Calculated properties

SiF2I* dissociation to SiF2* + I* over Si-terminated HfSi(210) (lattice constants b < c < a) by RPBE//rev-vdW-DF2 => barrier height from the adsorbed reactant to the transition state 0.06 eV
surface reaction Al(CH3)2F* → Al(CH3)2* + F* on aluminum-terminated D023-ZrAl3(110) by r2SCAN+rVV10//rev-vdW-DF2 (remark: the same calculation in rev-vdW-DF2 missed its lab check) => barrier height from the adsorbed reactant to the transition state 0.58 eV, TS energy vs. gas-phase reactant -1.20 eV
reaction Sc(Me-amd)Cp2* → Sc(Me-amd)(Cp)* + (Cp)* on Al/Sc-terminated Al3Sc(111) precovered with 2.0 (Cp) per nm², 2.03 nm² cell, Me-amd: N,N'-dimethylacetamidinate by rev-vdW-DF2 (remark: this method missed its lab check on clean surfaces' barriers; the path may rise further; only an estimate, as no saddle converged) => barrier height from the adsorbed reactant to the transition state 0.67 eV
elementary step *CH2CCHCCH → *CH2CCHCC + *H over Sc/Si-terminated ScSi(010) (lattice parameters ordered c < a < b) by RPBE//rev-vdW-DF2 => barrier height from the adsorbed reactant to the transition state 1.51 eV, TS energy vs. gas-phase reactant -0.79 eV
the reaction Pt(CH2)(CH3)2(Cp)* → Pt(CH3)2(Cp)* + CH2* on Pt(111) by RPBE//rev-vdW-DF2 (remark: an adsorbate's ring lies on the surface, and has nearly left its metal) => barrier height from the adsorbed reactant to the transition state 0.33 eV
TiF4* → TiF3* + F* on Al-terminated Al3Ti(110) with 17.1 Al/nm² preadsorbed, 1.4 nm² cell by RPBE//rev-vdW-DF2 (remark: a structure isn't fully relaxed; DFT didn't follow the whole path) => barrier height from the adsorbed reactant to the transition state 0.17 eV, TS energy vs. gas-phase reactant 0.24 eV
the reaction HCHO* → HCO* + H* on Ir(111) precovered with 7.8 CO per nm², 1.03 nm² cell by rev-vdW-DF2 (remark: this method missed its lab check on clean surfaces' barriers; the layer rearranges into a higher form than its reference, and a lower one may exist; the saddle is mainly another motion than the bond's breaking) => barrier height from the adsorbed reactant to the transition state 0.17 eV, reverse activation energy relative to the separately adsorbed products 0.73 eV
the reaction HCOOH* → HCOO* + H* on Rh(111) precovered with 1.3 acac per nm², 1.57 nm² cell, acac: acetylacetonate by RPBE//rev-vdW-DF2 => barrier height from the adsorbed reactant to the transition state 0.32 eV, reverse activation energy relative to the separately adsorbed products 0.77 eV
reaction Al(C2H5)3* → Al(C2H5)2* + C2H5* on Al-terminated γ-TiAl(110) precovered with 6.6 C2H5 per nm², 1.37 nm² cell by optB88-vdW//rev-vdW-DF2 (remark: the same calculation in rev-vdW-DF2 missed its lab check on clean surfaces' barriers; the surface itself rearranges; an adsorbed state may be short-lived; the barrier may be too high, as the path starts above the reactants' lowest state; the saddle has no imaginary mode on a rigid slab; the layer rearranges into a higher form than its reference, and a lower one may exist; may include a further rebuilding of the surface) => barrier height from the adsorbed reactant to the transition state 3.40 eV
reaction SiH2I2* → SiH2I* + I* on Si-terminated IrSi(011) (axes b < a < c) precovered with 4.4 PF3 per nm², 1.57 nm² cell by rev-vdW-DF2 (remark: this method missed its lab check on clean surfaces' barriers) => barrier height from the adsorbed reactant to the transition state 1.24 eV, TS energy vs. gas-phase reactant 0.88 eV
CH3OH(ads) → CH3(ads) + OH(ads) on Cp-precovered Mo(110) (2.3 (Cp) per nm²), 1.75 nm² cell by rev-vdW-DF2 (remark: this method missed its lab check on clean surfaces' barriers) => barrier height from the adsorbed reactant to the transition state 0.99 eV, reverse activation energy relative to the separately adsorbed products 2.87 eV
CH2CCH2(a) → CH2CCH(a) + H(a) on the Al-terminated (100) face of NiAl by RPBE//rev-vdW-DF2 => barrier height from the adsorbed reactant to the transition state 1.12 eV, TS energy vs. gas-phase reactant -0.92 eV